r²SCAN+rVV10 predicts that the (100) surface of Ir2NbSb (space group Fm-3m) has a surface energy γ of 0.31 J m⁻².